{"formula": "CsS₃F", "sg": "R3m", "xc": "GGA-PBEsol", "computed E_gap [eV]": 1.71}
{"formula": "Cd₂MgSe₃", "sg": "Immm", "xc": "r²SCAN", "computed E_gap [eV]": 0.41}
{"formula": "IrNiAg₃Pt₂", "sg": "Cm", "xc": "HSE", "computed E_gap [eV]": 0.00}
{"formula": "Pt3Ge", "sg": "P63/mmc", "xc": "vdW-DF-cx", "computed E_gap [eV]": 0.00}